First-principles data

Formula & Theory & Remark & Result \\
\hline
amorphous Ta70Zr30 oxide & r2SCAN+rVV10 & a learned potential made the glass & isochoric specific heat capacity from harmonic phonons at 500 K 0.385 J g⁻¹ K⁻¹; isochoric specific heat capacity from harmonic phonons at 600 K 0.399 J g⁻¹ K⁻¹ \\
amorphous Al48Ba24Si17Ca11 oxide & r²SCAN & a learned potential made the glass & dielectric constant κ (static) 9.211 \\
amorphous Si56Al44 oxynitride with 9% N & r2SCAN+rVV10 & a learned potential made the glass & isochoric specific heat capacity from harmonic phonons at 500 K 0.987 J g⁻¹ K⁻¹; isochoric specific heat capacity from harmonic phonons at 600 K 1.05 J g⁻¹ K⁻¹ \\
Si$_{16.8}$Y$_{14.6}$Ta$_{6}$O$_{47}$N$_{15.7}$ glass & a learned potential & - & volumetric mass density 4.726 g/cm3; total atomic number density 74.463 atoms/nm³; cation coordination number (average) 5.242 \\